Computed values

A nearest-neighbor Hf(Y)–Hf(Y) pair in cubic Y2O3 (charge -1, spin 1/2, on the Y site with 6 O at a mean 2.28 Å and the Y site with 6 O at a mean 2.28 Å, about C1 symmetry, nucleus: Y with 6 O at 2.28 to 2.36 Å, 3.84 Å from the atom with the most spin) was studied in hybrid DFT (HSE06) (remark: hardly checked against measurements for such a metal; the orbital term is left out, and may be large; the isotropic part lacks core polarization), where its ⁸⁹Y HFC principal value (smallest in magnitude) equals -26.6 MHz, its intermediate-magnitude principal component of A(⁸⁹Y) equals -26.6 MHz and its yttrium-89 principal hyperfine coupling of greatest magnitude equals -31.5 MHz.